r²SCAN predicts that the (010) surface of CuRhS4 in P21/c has a DFT-r2SCAN adsorption energy of atomic hydrogen of -0.48 eV.

r2SCAN+rVV10 predicts that K₂SiSeS₂ in C2/m has a theoretical density of 2.48 g cm⁻³, a decomposition energy (negative if stable) of 4 meV/atom and a crystal binding energy relative to isolated atoms of 3.83 eV per atom.

r2SCAN+rVV10 predicts that 1T'-TaTe2 in C2/m has a theoretical density of 9.01 g cm⁻³, a decomposition energy (negative if stable) of -42 meV/atom, a crystal binding energy relative to isolated atoms of 4.82 eV per atom and a density of states at the Fermi energy of 0.34 per eV per atom. Experiment gives it a density of 9.4 g/cm³ (monoclinic, 298 K).

r²SCAN predicts that MnAu2 in I4/mmm has an A({001})/A_total from the Wulff construction of 2.4 %.